At the DD-r²SCAN level, the Be-S pair (BeGa–SO) in β-Ga2O3 (space group C2/m) (lowest-energy configuration for each charge state) (remark: not checked against measurements) shows a lowest principal value of the force dipole tensor at defect charge q = -1, Fermi level at the top of the valence band (positive when it dilates the crystal) of 0.6 eV, an elastic dipole tensor, middle principal component, q = -1, E_F at VBM, positive if the defect expands the lattice of 1.6 eV and a highest principal component of the elastic dipole tensor, P_max (charge state -1, Fermi level at the valence band maximum, positive for expansion of the host) of 11.3 eV.